Computed values

B1 LiH, uniaxial strain ∥ [110]: +1.5%; MACE-MPA-0 (machine-learned potential); lowest ω_opt(Γ) (< 0 if imaginary) 637.5 cm⁻¹
SnO2, isolated sheet; SevenNet-0 (machine-learned potential); lowest ω_opt(Γ) (< 0 if imaginary) 355.5 cm⁻¹
rhombohedral TiZnCO (space group R3m), biaxially strained by +1.5% in the (10-10) plane, cell otherwise fixed; DFT-PBE; lowest ω_opt(Γ) (< 0 if imaginary) 135.6 cm⁻¹
RhPd (space group P4/mmm); DFT-PBE; lowest ω_opt(Γ) (< 0 if imaginary) 167.1 cm⁻¹
LaGa6 (space group Pm-3m); MACE-MPA-0 (machine-learned potential); lowest ω_opt(Γ) (< 0 if imaginary) -70.73 cm⁻¹
W2Se3S, sheet, +2% biaxial strain in its plane; DFT-PBE; lowest ω_opt(Γ) (< 0 if imaginary) 93.18 cm⁻¹
1T-NiTe2, biaxially strained by -2% in the (0001) plane; PBE+D3(BJ); lowest ω_opt(Γ) (< 0 if imaginary) 92.32 cm⁻¹
YSc2GaN4 (space group I-4m2); PET-MAD-S 1.6 (machine-learned potential); lowest ω_opt(Γ) (< 0 if imaginary) -155.2 cm⁻¹
trigonal PtS2 (space group P-3m1), uniaxial strain ∥ [1-100]: +1.6%; PET-MAD-S 1.6+D3(BJ) (machine-learned potential) (remark: doubtful: it relaxed to a cell whose proportions differ from the given one's by over 8%); lowest ω_opt(Γ) (< 0 if imaginary) 300.6 cm⁻¹
cubic CoAl3 (space group Pm-3m); EAM (force field); lowest ω_opt(Γ) (< 0 if imaginary) 180.2 cm⁻¹
trigonal TiSnS2Se2 (space group P3m1), biaxially strained by +1% in the (0001) plane; DFT (LDA); lowest ω_opt(Γ) (< 0 if imaginary) 31.48 cm⁻¹
tetragonal LiAuSe (space group P4/mmm); DFT-PBEsol; lowest ω_opt(Γ) (< 0 if imaginary) -85.65 cm⁻¹
WSSe, isolated sheet, isotropic in-plane strain of +3%; MACE-MPA-0 (machine-learned potential); lowest ω_opt(Γ) (< 0 if imaginary) 169.4 cm⁻¹
LuBiAl2O6 (space group P4/mmm), at 10 GPa; MACE-MPA-0+D3(BJ) (machine-learned potential); lowest ω_opt(Γ) (< 0 if imaginary) -256.9 cm⁻¹
LiC (space group Immm), +2% biaxial strain in the (001) plane; MACE-MPA-0 (machine-learned potential); lowest ω_opt(Γ) (< 0 if imaginary) 264.2 cm⁻¹
orthorhombic Al6Cu5Ir (space group Pmmm); MACE-MPA-0 (machine-learned potential); lowest ω_opt(Γ) (< 0 if imaginary) 69.78 cm⁻¹
BAlAsN (space group P3m1); DFT-PBEsol; lowest ω_opt(Γ) (< 0 if imaginary) 129.2 cm⁻¹
ferroelectric NbLiO3, +2.4% axial strain along [11-20] at fixed cross-section; DFT-PBE; lowest ω_opt(Γ) (< 0 if imaginary) 137.2 cm⁻¹
tetragonal ordered Hf0.5Ti0.5O2 (space group I-4m2), biaxially strained by +1.5% in the (001) plane, cell otherwise fixed; PET-MAD-S 1.6 (machine-learned potential); lowest ω_opt(Γ) (< 0 if imaginary) -206.6 cm⁻¹
MoSSe, isolated sheet; DFT-PBE; lowest ω_opt(Γ) (< 0 if imaginary) 194.2 cm⁻¹
rhombohedral ordered Ta0.5Nb0.5C (space group R-3m); MACE-MPA-0 (machine-learned potential); lowest ω_opt(Γ) (< 0 if imaginary) 101.0 cm⁻¹
NaCl-type CaTe, uniaxial strain ∥ [001]: -2%; PET-MAD-S 1.6 (machine-learned potential); lowest ω_opt(Γ) (< 0 if imaginary) 152.1 cm⁻¹
hexagonal ordered W0.5Mo0.5Se2 (space group P-6m2), biaxially strained by +2.4% in the (0001) plane, cell otherwise fixed; PBE+D3(BJ); lowest ω_opt(Γ) (< 0 if imaginary) 25.17 cm⁻¹
rhombohedral ordered ZnSe0.5Te0.5 (space group R3m), biaxially strained by +1.5% in the (0001) plane; DFT (LDA); lowest ω_opt(Γ) (< 0 if imaginary) 40.85 cm⁻¹